Calculated properties

Nb7 V1 [I4/mmm], neutral Nb monovacancy (next to 12 Nb and 2 V), 32-site supercell; r2SCAN+rVV10; density of states within about 0.4 eV of the Fermi energy 1.345 states/eV per atom
Fe4 Ir1(110) slab [I4/m], 13.7 Å thick; PBEsol; mean nearest-neighbour distance 2.435 Å; film thickness (nucleus to nucleus) 12.75 Å; separation of the closest pair of atoms 2.379 Å
ε-InSe, substitutional Cu on the In site (site 2 of 2), 1-in-16 replacement; r2SCAN+rVV10 (remark: doubtful); ΔE_sub 1.8 eV
Mg3Y3Rh2Zn [P-62m], (10-10) surface, 12.8 Å film; SOGGA; electron work function 3.1 eV
Mn2Te3 [P63/mcm], (10-11) surface, 8.1 Å film; PBEsol+DMFT; highest long-lived on-site d-electron moment in the paramagnetic (PM) phase 3.646 μ_B; maximum equal-time d-shell moment 3.779 μ_B
Ca2 Pt4 Sn1 Zn3 [P-4m2], substitutional Li on the Zn site (5-fold site), 1-in-12 replacement; r2SCAN; length of lattice vector a 4.245 Å; c-axis lattice parameter 10.69 Å; ⟨d⟩ from the doped site to its 5 NNs 2.481 Å; ΔV/V (per-atom volumes) -0.146 %
Au1 Ge2 In3 Sr3 [P-62m]; PBEsol; density of states within about 0.2 eV of the Fermi energy 0.234 states/eV per atom; GH 36.26 GPa; E_Hill 88.28 GPa; elastic tensor component C11 91.84 GPa; elastic tensor component C12 30.88 GPa; elastic tensor component C13 29.79 GPa
In2 N6 Sc3 Y1 [P2/m]; HSE06; calculated width of the largest electronic gap close to EF 1.927 eV; calculated HOMO-LUMO gap 1.927 eV